Simulation summary

crystal  system  functional  interatomic distance of the newly created Sb-Ge bond in the reaction product [angstrom]  interatomic distance of the newly created H-Ge bond in the reaction product [angstrom]
otherwise H-terminated Si(001)-(2×1)  reaction SbH3(g) → SbH2* + H* (dissociative adsorption) at the two atoms of one dimer (bare Ge and bare Ge), slab model with a 2.36 nm² lateral cell  r²SCAN+rVV10  2.65  1.54